BaRbTl4 [P6/mmm]
functional: DFT (r2SCAN)
formation energy: -0.3 eV/atom

CrF6PdRb [F-43m]
functional: DFT (PBE)
formation energy: -2.2 eV/atom

CeIrIn [P-62m]
functional: DFT (PBE)
formation energy: -0.7 eV/atom

B6MgTa2 [R-3m]
functional: DFT (PBE)
formation energy: -0.6 eV/atom

GaMnY [P4/nmm]
functional: DFT (r2SCAN)
formation energy: -0.5 eV/atom

AlCs2NiO4 [I-4]
functional: r2SCAN+U
formation energy: -2.0 eV/atom

F4O2P2 [P1]
functional: r2SCAN+D4
formation energy: -2.4 eV/atom

bismuth indate [R-3]
functional: r2SCAN+rVV10
formation energy: -1.5 eV/atom

potassium hexafluoroyttrate [Fm-3m]
functional: r2SCAN+rVV10
formation energy: -3.5 eV/atom

B4Ir4La [P42/n]
functional: DFT (r2SCAN)
formation energy: -0.6 eV/atom

Sc2UHfN4 [I4/mmm]
functional: DFT (r2SCAN)
formation energy: -1.9 eV/atom

F4FeLi [P-1]
functional: DFT (r2SCAN)
formation energy: -2.8 eV/atom

Ca5Mn2Na4Te9 [C2/m]
functional: DFT (r2SCAN)
formation energy: -1.4 eV/atom

F6Fe2K [P-31c]
functional: r2SCAN+U+rVV10
formation energy: -2.7 eV/atom

Cs3MgInSn3 [Pmn21]
functional: DFT (PBE)
formation energy: -0.3 eV/atom

Ra(IO3)2 [C2/c]
functional: DFT (PBE)
formation energy: -1.0 eV/atom
experimental value: Ra(IO3)2 (phase not stated): formation enthalpy = -245.4 kcal/mol, or -1.182 eV/atom (single crystal, 298 K)